Computed values

Compound & Functional & Specific surface energy [J m-2] & Average of the surface stress [N/m] & Phase-boundary distance [eV] & ΔE$_{seg}$ [eV] \\
\hline
As in +4% strained Si(001) in the presence of Ga (Δμ = −1.1 eV) & r2SCAN & 1.39 & 0.0354 & 0.64 & -1.44 \\